Relaxed structures from a DFT study of these cases:
- a Si vacancy with added H near the interface of Si3N4 on Si(001)
- a Si vacancy near the interface of Si3N4 on Si(001)

They can include metastable forms and reference structures, such as a clean host or a free molecule. Learned potentials proposed many of the starting structures, and made any amorphous part.

A periodic cell (H19N72Si162, charge -1), relaxed in r2SCAN:
253
Lattice="11.5491 0 0 0 11.5491 0 0.5542 0.4135 28.1478" pbc="T T T"
N 6.833 3.522 0.02
N 11.382 5.008 0.049
Si 6.548 8.943 0.031
N 6.545 10.633 0.111
H 0.078 5.979 0.206
N 4.015 3.932 0.443
N 4.148 0.234 0.559
Si 9.703 0.456 0.779
Si 9.918 4.542 0.965
Si 9.71 8.463 0.957
Si 2.455 3.459 1.12
Si 5.616 3.801 1.206
Si 2.538 11.528 1.223
Si 2.814 7.732 1.336
Si 5.637 11.419 1.399
Si 5.209 7.837 1.549
Si 9.965 2.365 2.214
Si 2.125 5.67 2.35
Si 9.774 6.381 2.365
Si 5.882 5.81 2.51
Si 9.634 10.203 2.474
Si 5.985 1.926 2.575
Si 2.17 9.651 2.579
Si 2.264 1.817 2.698
Si 5.721 9.688 2.925
Si 8.033 2.178 3.727
Si 0.188 6.069 3.708
Si 0.204 2.164 3.792
Si 7.878 6.059 3.774
Si 0.105 9.896 3.771
Si 3.972 5.785 3.902
Si 7.831 9.861 3.953
Si 4.145 1.951 4.061
Si 3.851 9.749 4.226
Si 0.198 4.126 5.126
Si 7.943 4.095 5.133
Si 0.18 0.241 5.198
Si 7.906 0.285 5.229
Si 0.181 7.941 5.156
Si 7.866 7.901 5.25
Si 4.068 3.948 5.327
Si 3.968 7.719 5.339
Si 4.019 0.14 5.499
Si 9.845 4.084 6.537
Si 9.828 0.206 6.604
Si 2.083 4.057 6.59
Si 6.046 4.059 6.599
Si 2.04 7.867 6.636
Si 5.955 7.861 6.63
Si 9.824 7.885 6.571
Si 2.03 0.225 6.699
Si 6.03 0.209 6.694
Si 9.842 2.171 7.931
Si 2.066 2.172 8.007
Si 6.009 2.161 8.007
Si 2.087 5.959 7.999
Si 6.012 5.965 8.015
Si 9.839 5.978 7.963
Si 2.093 9.796 7.995
Si 6.004 9.789 8.003
Si 9.837 9.804 7.963
Si 4.039 2.173 9.32
Si 7.95 2.166 9.342
Si 4.046 5.986 9.34
Si 4.047 9.814 9.332
Si 11.714 2.175 9.372
Si 0.186 5.969 9.371
Si 7.943 5.992 9.384
Si 0.195 9.789 9.375
Si 7.93 9.795 9.367
Si 4.044 0.215 10.642
Si 7.958 0.221 10.668
Si 11.754 0.21 10.669
Si 4.034 4.077 10.721
Si 4.061 7.901 10.74
Si 7.932 4.069 10.751
Si 11.742 4.088 10.764
Si 0.216 7.868 10.774
Si 7.966 7.907 10.794
Si 2.132 0.251 12.017
Si 5.994 0.26 11.955
Si 9.87 0.182 12.06
Si 2.132 4.082 12.121
Si 5.966 4.076 12.076
Si 9.843 4.064 12.14
Si 5.997 7.909 12.113
Si 2.147 7.894 12.152
Si 9.892 7.913 12.212
Si 6.073 9.933 13.338
Si 2.098 2.138 13.436
Si 5.927 2.124 13.394
Si 9.948 2.088 13.406
Si 2.115 9.905 13.401
Si 5.963 5.966 13.504
Si 2.171 5.963 13.574
Si 9.825 5.959 13.564
Si 9.987 9.893 13.554
Si 7.937 1.995 14.583
Si 4.109 10.097 14.586
Si 4.011 2.219 14.825
Si 7.972 9.822 14.752
Si 11.804 1.828 14.87
Si 7.85 5.887 14.914
Si 11.763 5.909 14.916
Si 4.118 6.019 15
Si 0.373 9.959 15.034
Si 4.14 8.25 15.933
Si 7.884 3.767 16.066
Si 11.735 3.822 16.052
Si 8.064 11.756 16.081
Si 3.825 0.299 16.167
Si 7.792 7.906 16.152
Si 11.831 7.883 16.189
Si 4.083 4.022 16.439
Si 1.302 11.368 16.988
H 9.717 9.762 17.182
Si 9.809 3.265 17.291
Si 9.768 8.262 17.315
Si 2.306 8.509 17.308
Si 6.001 11.726 17.373
Si 5.898 8.551 17.451
Si 6.169 3.284 17.623
Si 1.958 3.758 17.567
Si 9.942 0.859 17.677
H 2.209 2.382 18.092
N 1.847 10.048 18.056
N 11.745 0.667 18.193
N 6.03 10.156 18.176
N 6.239 1.596 18.429
N 2.768 7.362 18.528
N 5.654 7.377 18.714
N 9.745 4.167 18.832
H 6.394 6.684 18.792
H 11.576 7.212 18.927
H 6.761 10.107 18.9
N 6.628 4.368 18.96
N 1.306 4.658 18.976
Si 4.187 6.827 19.383
N 4 5.1 19.455
Si 1.357 7.327 19.543
Si 9.728 8.611 19.638
N 10.985 9.814 19.602
Si 9.736 11.057 19.649
Si 8.204 4.099 19.674
Si 11.291 4.249 19.679
Si 1.14 10.11 19.659
Si 11.88 1.096 19.992
N 8.547 9.901 20.126
Si 6.394 1.687 20.184
Si 5.348 4.295 20.194
Si 2.445 4.96 20.285
N 11.816 2.752 20.413
N 1.69 8.773 20.475
N 7.804 2.617 20.589
N 1.542 11.534 20.638
N 5.09 2.697 20.695
N 10.406 0.568 20.78
H 3.981 10.244 20.802
N 1.738 6.389 20.874
N 9.231 7.662 21.024
H 9.82 1.351 21.063
N 8.38 5.019 21.126
N 10.967 4.99 21.242
N 4.169 7.184 21.166
H 5.983 8.539 21.172
N 5.972 0.531 21.468
Si 2.601 7.793 21.498
H 6.51 5.764 21.621
Si 8.24 9.085 21.634
N 5.76 5.085 21.679
Si 9.613 6.08 21.706
N 3.06 4.37 21.799
N 6.515 9.126 21.816
N 3.932 10.39 21.812
Si 11.212 3.374 21.916
Si 8.261 3.553 21.994
Si 4.861 1.76 22.123
Si 2.576 11.466 22.112
Si 4.265 5.713 22.196
N 3.145 1.548 22.306
Si 5.643 10.546 22.271
N 9.745 2.748 22.38
H 11.541 8.757 22.447
Si 2.491 3.076 22.786
H 10.939 11.539 22.77
N 11.285 7.958 23.018
N 0.797 2.963 23.102
N 2.404 8.1 23.089
N 8.906 9.471 23.241
N 9.321 6.351 23.446
N 7.962 3.763 23.716
N 2.045 10.839 23.73
N 8.192 0.909 23.842
N 5.408 2.013 23.785
Si 9.806 8.041 23.826
N 10.845 11.477 23.791
Si 9.081 2.377 23.9
N 4.196 5.941 23.901
Si 1.098 7.43 23.884
N 1.346 5.786 24.043
N 6.002 10.818 23.984
H 4.388 7.92 24.248
Si 9.19 11.035 24.159
N 3.041 3.505 24.338
Si 2.637 9.268 24.283
Si 6.556 0.867 24.422
H 0.563 5.271 24.427
Si 8.383 5.278 24.482
Si 2.8 5.187 24.709
N 4.264 8.828 24.687
Si 0.762 11.524 24.729
Si 11.977 2.727 24.76
N 7.037 6.267 24.872
N 10.275 2.482 25.043
Si 4.433 2.777 25.033
Si 5.479 5.622 24.993
N 1.384 8.429 25.291
Si 5.531 9.762 25.273
N 1.274 1.472 25.486
N 10.088 8.377 25.549
N 5.208 4.118 25.758
N 11.947 4.068 25.832
N 8.788 10.816 25.846
N 9.102 4.833 26.015
N 11.888 10.704 26.122
N 6.56 0.999 26.169
Si 10.318 3.688 26.226
Si 11.652 9.026 26.239
N 3.903 1.715 26.285
N 6.967 8.819 26.272
Si 8.806 9.204 26.344
Si 6.759 7.053 26.426
N 2.795 5.324 26.451
N 5.181 6.499 26.548
N 4.741 10.569 26.523
Si 2.281 1.702 26.902
Si 5.021 0.63 26.984
Si 4.42 5.046 27.042
H 4.019 10.033 26.986
Si 7.988 11.928 27.013
Si 1.397 4.557 27.111
H 10.33 3.243 27.618
Si 8.572 5.058 27.674
N 7.788 6.564 27.668
Si 11.987 11.069 27.8
N 9.022 1.324 27.879
N 2.036 3.171 27.906
N 11.592 9.243 28.009
N 2.025 11.879 27.977
H 7.719 2.966 28.114
H 8.371 7.296 28.063
H 2.985 8.328 28.053
N 8.83 8.989 28.057

A periodic cell (H19N72Si162, charge -2, net moment 1 μB), relaxed in r2SCAN:
253
Lattice="11.5491 0 0 0 11.5491 0 0.5542 0.4135 28.1478" pbc="T T T"
N 6.856 3.528 0.021
Si 6.557 8.943 0.03
N 11.398 5.019 0.083
N 6.551 10.631 0.109
H 0.121 5.975 0.278
N 4.036 3.93 0.455
N 4.156 0.216 0.56
Si 9.712 0.455 0.784
Si 9.918 4.558 0.977
Si 9.717 8.466 0.957
Si 2.478 3.454 1.139
Si 5.638 3.797 1.21
Si 2.548 11.515 1.23
Si 2.824 7.724 1.334
Si 5.646 11.412 1.403
Si 5.218 7.83 1.546
Si 9.97 2.366 2.213
Si 2.136 5.664 2.353
Si 9.778 6.392 2.374
Si 5.893 5.805 2.513
Si 9.642 10.203 2.475
Si 5.995 1.917 2.575
Si 2.176 9.638 2.581
Si 2.273 1.803 2.701
Si 5.728 9.678 2.925
Si 8.041 2.165 3.727
Si 0.193 6.059 3.708
Si 0.208 2.15 3.788
Si 7.884 6.052 3.777
Si 0.11 9.885 3.77
Si 3.979 5.776 3.901
Si 7.838 9.85 3.953
Si 4.151 1.936 4.059
Si 3.857 9.735 4.226
Si 0.2 4.11 5.117
Si 7.947 4.081 5.128
Si 0.179 0.227 5.2
Si 7.908 0.272 5.231
Si 0.185 7.93 5.153
Si 4.066 3.932 5.32
Si 3.969 7.705 5.34
Si 7.868 7.89 5.253
Si 4.021 0.127 5.498
Si 9.852 4.063 6.53
Si 9.826 0.186 6.609
Si 2.079 4.037 6.582
Si 6.045 4.04 6.585
Si 5.954 7.843 6.628
Si 2.038 7.852 6.634
Si 9.828 7.868 6.567
Si 2.029 0.206 6.697
Si 6.028 0.194 6.695
Si 9.84 2.155 7.931
Si 9.845 5.956 7.95
Si 2.062 2.156 8.001
Si 6.004 2.15 8.004
Si 2.076 5.939 7.985
Si 6.003 5.937 8
Si 2.085 9.778 7.994
Si 5.993 9.771 7.996
Si 9.829 9.779 7.966
Si 4.032 2.16 9.316
Si 7.945 2.152 9.34
Si 4.031 5.968 9.317
Si 7.94 5.96 9.347
Si 4.037 9.792 9.328
Si 11.712 2.152 9.371
Si 0.185 5.948 9.37
Si 0.187 9.763 9.377
Si 7.911 9.76 9.36
Si 4.036 0.198 10.63
Si 7.938 0.194 10.646
Si 11.745 0.187 10.668
Si 4.022 4.074 10.707
Si 7.933 4.063 10.742
Si 4.032 7.867 10.726
Si 11.743 4.065 10.766
Si 7.925 7.849 10.764
Si 11.753 7.841 10.781
Si 5.984 0.224 11.942
Si 2.128 0.22 12.009
Si 5.955 4.08 12.048
Si 9.844 11.683 12.035
Si 2.131 4.079 12.129
Si 9.845 4.055 12.144
Si 5.96 7.833 12.095
Si 2.14 7.883 12.163
Si 9.841 7.869 12.169
Si 5.913 2.13 13.329
Si 6.04 9.857 13.279
Si 9.885 2.047 13.372
Si 2.167 2.115 13.415
Si 2.109 9.894 13.416
Si 5.894 5.914 13.548
Si 9.948 9.825 13.499
Si 2.155 5.957 13.601
Si 9.805 5.956 13.577
Si 7.88 2.015 14.555
Si 4.131 10.052 14.583
Si 7.926 9.761 14.69
Si 11.799 2.046 14.756
Si 4.069 2.121 14.813
Si 7.815 5.861 14.914
Si 11.749 6.037 14.947
Si 0.302 10.076 14.956
Si 4.043 5.896 15.108
Si 4.15 8.192 15.927
Si 7.888 11.724 15.966
Si 7.829 3.762 16.078
Si 11.642 3.948 16.056
Si 7.78 7.877 16.147
Si 3.933 0.236 16.159
Si 11.854 8.06 16.212
Si 0.421 0.59 16.634
Si 3.945 3.75 16.565
H 9.591 9.811 17.158
Si 9.694 0.748 17.332
Si 9.758 3.205 17.276
Si 9.755 8.319 17.29
Si 5.99 11.689 17.34
Si 2.383 8.551 17.354
Si 5.896 8.517 17.454
Si 6.128 3.205 17.633
Si 1.651 3.304 17.668
H 2.499 10.879 17.782
N 1.045 1.684 18.22
N 6.064 10.121 18.161
N 2.214 10.031 18.28
N 6.253 1.54 18.441
N 2.742 7.322 18.536
N 5.642 7.355 18.734
H 6.362 6.639 18.781
N 9.779 4.036 18.874
N 6.631 4.324 18.943
N 1.31 4.516 18.944
H 11.546 7.147 18.906
H 6.823 10.093 18.852
N 4.009 5.067 19.444
Si 4.166 6.795 19.388
N 11.119 9.906 19.417
Si 9.879 11.153 19.411
Si 1.327 7.294 19.527
Si 9.83 8.701 19.595
Si 8.207 4.065 19.664
Si 1.258 10.128 19.716
Si 11.309 4.236 19.751
Si 0.631 1.347 19.932
N 8.724 10.034 20.107
Si 6.403 1.671 20.187
Si 5.361 4.281 20.184
Si 2.451 4.877 20.246
N 10.58 0.798 20.367
N 1.579 8.709 20.539
H 9.954 1.575 20.559
N 7.806 2.612 20.612
N 0.456 2.888 20.634
N 5.094 2.687 20.693
N 1.603 11.567 20.673
N 1.724 6.31 20.822
H 3.992 10.223 20.823
N 9.302 7.742 20.982
H 6.119 8.658 21.005
N 8.372 5.04 21.091
N 4.138 7.155 21.17
N 10.939 5.045 21.276
N 5.986 0.547 21.491
Si 2.556 7.711 21.5
H 6.499 5.774 21.605
Si 8.335 9.188 21.578
N 5.764 5.08 21.671
Si 9.589 6.13 21.673
N 6.603 9.194 21.726
N 3.069 4.359 21.806
N 3.964 10.388 21.832
Si 11.234 3.459 22.026
Si 8.278 3.578 21.988
Si 4.874 1.777 22.137
Si 2.619 11.477 22.137
Si 4.262 5.691 22.194
N 3.16 1.56 22.348
Si 5.679 10.556 22.258
N 9.764 2.771 22.386
H 11.58 8.698 22.405
Si 2.49 3.088 22.817
H 10.992 11.587 22.775
N 11.3 7.962 23.043
N 2.404 8.065 23.092
N 0.806 3.021 23.206
N 8.946 9.523 23.22
N 9.278 6.404 23.413
N 7.972 3.795 23.71
N 2.07 10.834 23.743
N 8.209 0.93 23.847
N 5.429 2.021 23.801
Si 9.808 8.073 23.811
N 10.874 11.522 23.789
Si 9.088 2.403 23.9
N 4.202 5.936 23.906
Si 1.1 7.422 23.914
N 6.033 10.811 23.977
N 1.345 5.779 24.088
H 4.414 7.917 24.221
Si 9.216 11.066 24.157
Si 2.653 9.252 24.27
Si 6.573 0.866 24.421
N 3.068 3.513 24.362
H 0.575 5.265 24.502
Si 8.38 5.315 24.467
Si 2.813 5.187 24.731
N 4.284 8.821 24.668
Si 0.79 11.53 24.736
Si 11.971 2.728 24.828
N 7.03 6.288 24.876
Si 4.456 2.783 25.05
Si 5.48 5.629 25.001
N 10.263 2.497 25.07
N 1.403 8.431 25.304
Si 5.543 9.761 25.263
N 1.288 1.472 25.517
N 10.094 8.386 25.539
N 5.228 4.127 25.777
N 8.806 10.825 25.841
N 11.937 4.066 25.898
N 9.107 4.879 26.004
N 11.891 10.708 26.12
N 6.571 0.992 26.17
Si 10.295 3.712 26.242
Si 11.661 9.03 26.238
N 3.921 1.718 26.3
N 6.976 8.829 26.269
Si 8.816 9.213 26.339
Si 6.758 7.065 26.43
N 2.805 5.322 26.475
N 4.743 10.566 26.508
N 5.181 6.509 26.557
Si 2.302 1.704 26.924
Si 5.033 0.621 26.986
H 4.021 10.029 26.968
Si 7.998 11.927 27.014
Si 1.41 4.561 27.15
Si 4.434 5.05 27.058
H 10.244 3.256 27.629
Si 8.581 5.08 27.673
N 7.781 6.577 27.676
Si 11.995 11.071 27.801
N 9.029 1.319 27.886
N 2.056 3.169 27.928
N 11.599 9.245 28.006
N 2.037 11.872 27.983
H 7.747 2.973 28.111
H 8.371 7.308 28.063
H 2.991 8.321 28.052
N 8.84 8.993 28.051

A periodic cell (H19N72Si162, charge -3), relaxed in r2SCAN:
253
Lattice="11.5491 0 0 0 11.5491 0 0.5542 0.4135 28.1478" pbc="T T T"
N 6.867 3.545 0.021
Si 6.565 8.958 0.028
N 11.404 5.038 0.094
N 6.557 10.645 0.112
H 0.132 5.991 0.3
N 4.042 3.935 0.457
N 4.159 0.233 0.564
Si 9.717 0.467 0.79
Si 9.921 4.578 0.981
Si 9.723 8.482 0.957
Si 2.484 3.463 1.142
Si 5.645 3.805 1.21
Si 2.549 11.524 1.228
Si 2.827 7.727 1.323
Si 5.648 11.42 1.405
Si 5.22 7.838 1.536
Si 9.972 2.38 2.213
Si 2.136 5.668 2.345
Si 9.779 6.41 2.374
Si 5.894 5.812 2.506
Si 9.643 10.214 2.476
Si 5.996 1.923 2.571
Si 2.17 9.64 2.564
Si 2.269 1.808 2.698
Si 5.724 9.681 2.92
Si 8.042 2.163 3.718
Si 0.193 6.055 3.703
Si 0.205 2.147 3.786
Si 7.884 6.05 3.768
Si 0.11 9.879 3.764
Si 3.977 5.773 3.89
Si 7.835 9.846 3.942
Si 4.148 1.932 4.049
Si 3.846 9.732 4.21
Si 0.198 4.107 5.112
Si 7.945 4.076 5.118
Si 0.185 7.922 5.149
Si 0.178 0.22 5.194
Si 7.907 0.267 5.22
Si 7.864 7.887 5.241
Si 4.058 3.924 5.306
Si 3.957 7.702 5.321
Si 4.014 0.118 5.485
Si 9.846 4.047 6.52
Si 9.823 0.171 6.597
Si 2.076 4.018 6.574
Si 6.037 4.025 6.564
Si 2.036 7.833 6.627
Si 5.939 7.835 6.601
Si 9.823 7.852 6.556
Si 2.028 0.187 6.691
Si 6.023 0.179 6.677
Si 9.84 2.136 7.919
Si 9.833 5.94 7.935
Si 2.064 2.135 7.993
Si 5.997 2.134 7.981
Si 2.075 5.916 7.974
Si 5.983 5.928 7.962
Si 2.088 9.757 7.985
Si 5.986 9.754 7.973
Si 9.824 9.764 7.952
Si 4.034 2.131 9.305
Si 7.935 2.13 9.315
Si 4.03 5.935 9.305
Si 7.906 5.938 9.305
Si 11.727 5.914 9.347
Si 7.902 9.735 9.338
Si 4.04 9.76 9.318
Si 11.712 2.125 9.36
Si 0.184 9.734 9.359
Si 4.042 0.166 10.617
Si 7.928 0.17 10.62
Si 11.746 0.156 10.65
Si 4.025 4.04 10.699
Si 7.908 4.049 10.699
Si 11.739 4.038 10.749
Si 4.038 7.831 10.715
Si 7.902 7.81 10.726
Si 11.745 7.803 10.752
Si 5.985 0.199 11.936
Si 2.134 0.18 11.991
Si 5.958 4.052 12.044
Si 9.832 11.653 11.999
Si 2.131 4.041 12.112
Si 9.81 4.035 12.082
Si 2.135 7.817 12.132
Si 5.961 7.794 12.093
Si 9.819 7.788 12.115
Si 9.869 2.04 13.298
Si 5.932 2.104 13.331
Si 6.046 9.827 13.268
Si 2.165 2.074 13.393
Si 9.876 9.748 13.408
Si 2.105 9.83 13.365
Si 2.156 5.906 13.594
Si 5.907 5.878 13.559
Si 9.803 5.894 13.553
Si 4.12 9.939 14.549
Si 7.906 1.983 14.552
Si 11.768 1.958 14.677
Si 7.92 9.719 14.699
Si 4.071 2.162 14.797
Si 11.768 9.818 14.805
Si 7.837 5.816 14.924
Si 11.743 5.91 14.928
Si 4.05 5.87 15.108
Si 4.147 8.148 15.967
Si 7.948 11.694 15.968
Si 4.149 11.751 16.049
Si 7.888 3.712 16.095
Si 11.709 3.825 16.064
Si 7.811 7.838 16.159
Si 0.324 7.912 16.21
Si 11.819 11.74 16.209
Si 3.959 3.766 16.591
H 2.903 11.742 16.859
H 9.666 9.767 17.114
Si 9.779 0.678 17.319
Si 9.827 3.142 17.293
Si 9.792 8.28 17.306
Si 2.368 8.608 17.373
Si 6.099 11.661 17.379
Si 5.93 8.488 17.457
Si 6.161 3.197 17.633
Si 1.693 3.309 17.759
N 2.022 10.05 18.13
N 6.122 10.09 18.173
N 1.297 1.819 18.435
N 6.294 1.525 18.458
N 2.8 7.36 18.541
N 5.684 7.341 18.747
H 6.403 6.626 18.805
N 9.806 4.002 18.885
N 6.646 4.315 18.946
N 1.302 4.623 18.945
H 11.609 7.261 18.937
H 6.87 10.043 18.878
Si 4.194 6.809 19.399
N 4.018 5.082 19.46
Si 1.395 7.383 19.548
N 11.134 9.914 19.519
Si 9.952 11.182 19.463
Si 9.851 8.739 19.611
Si 1.312 10.161 19.642
Si 8.229 4.061 19.665
Si 11.339 4.268 19.771
Si 0.749 1.424 19.981
N 8.734 10.087 20.117
Si 6.419 1.678 20.208
Si 5.365 4.284 20.186
Si 2.441 4.925 20.26
N 10.653 0.874 20.355
H 10.023 1.652 20.516
N 7.815 2.625 20.634
N 1.684 8.787 20.561
N 5.099 2.688 20.692
N 0.495 2.967 20.706
N 1.637 11.574 20.696
N 1.755 6.376 20.846
H 3.993 10.202 20.869
N 9.293 7.777 20.989
N 8.376 5.062 21.081
H 6.115 8.643 21.064
N 4.185 7.172 21.189
N 10.939 5.107 21.286
N 5.995 0.562 21.511
Si 2.609 7.763 21.52
H 6.507 5.77 21.605
Si 8.344 9.225 21.578
N 5.777 5.072 21.681
Si 9.582 6.166 21.668
N 6.615 9.216 21.743
N 3.07 4.388 21.818
N 3.982 10.398 21.873
Si 8.277 3.611 21.997
Si 4.87 1.79 22.143
Si 11.239 3.53 22.062
Si 2.622 11.484 22.141
Si 4.278 5.701 22.199
Si 5.69 10.574 22.276
N 3.16 1.578 22.369
N 9.77 2.825 22.404
H 11.603 8.709 22.381
Si 2.486 3.112 22.822
H 11.007 11.626 22.78
N 11.32 8 23.05
N 2.437 8.079 23.121
N 0.806 3.068 23.242
N 8.959 9.558 23.223
N 9.278 6.44 23.412
N 7.968 3.829 23.722
N 5.435 2.04 23.807
Si 9.822 8.106 23.804
N 2.084 10.851 23.768
N 10.885 11.556 23.793
N 8.217 0.961 23.853
Si 9.091 2.439 23.908
N 4.215 5.951 23.914
Si 1.117 7.447 23.917
N 6.049 10.831 23.995
N 1.351 5.803 24.105
H 4.429 7.937 24.24
Si 9.228 11.097 24.158
Si 2.668 9.273 24.292
Si 6.582 0.89 24.428
N 3.076 3.533 24.368
H 0.581 5.291 24.519
Si 8.386 5.35 24.469
Si 2.821 5.206 24.735
N 4.299 8.835 24.697
Si 0.799 11.549 24.742
Si 11.969 2.749 24.849
N 7.033 6.315 24.885
Si 5.489 5.645 25.009
N 10.258 2.52 25.087
Si 4.461 2.803 25.052
N 1.413 8.448 25.319
Si 5.557 9.783 25.275
N 1.288 1.492 25.531
N 10.101 8.407 25.539
N 5.239 4.142 25.785
N 8.812 10.848 25.842
N 11.935 4.086 25.919
N 9.114 4.915 26.008
N 11.888 10.727 26.124
N 6.578 1.017 26.179
Si 11.667 9.048 26.24
N 3.926 1.738 26.305
Si 10.292 3.74 26.252
N 6.985 8.849 26.274
Si 8.825 9.235 26.336
Si 6.761 7.086 26.438
N 2.813 5.337 26.483
N 4.756 10.588 26.52
N 5.189 6.522 26.57
Si 2.307 1.723 26.927
Si 8.004 0.396 27.018
Si 5.04 0.644 26.991
H 4.031 10.052 26.977
Si 4.441 5.062 27.063
Si 1.417 4.58 27.16
H 10.221 3.278 27.636
Si 8.586 5.105 27.677
N 7.784 6.599 27.686
Si 11.999 11.086 27.803
N 9.033 1.333 27.895
N 2.06 3.184 27.934
H 2.994 8.318 28.04
N 8.848 9.013 28.049
N 11.606 9.26 28.01
N 2.042 11.887 27.982
H 7.762 2.991 28.111
H 8.38 7.33 28.064
